First-principles data

Task: estimate the ωB97M(2) with measured sublimation enthalpies result for the reaction MoCp(CO)2(NO)(g) + 2/3 CH3CH2OH(g) → Mo(s) + 5/6 CpH(g) + 1/6 CH2CHCCH(g) + 2/3 CH3CHO(g) + 3/2 CO2(g) + 2/3 HCN(g) + 1/6 N2(g) (remark: the same calculation in ωB97M-V missed its lab check).
Answer: heat of reaction at 298 K (ΔH) -0.43 eV